Simulation summary

1. aluminium nitride (AlN) in P63mc, hexagonal, ordered Si-for-N substitution (1 per 8 N sites), hexagonal wurtzite, P3m1-symmetric Al8N7Si simulation cell with no net charge: r2SCAN meta-GGA (remark: good to about 1 Å³) volume change per Si atom relative to the pure host 18.8 Å^3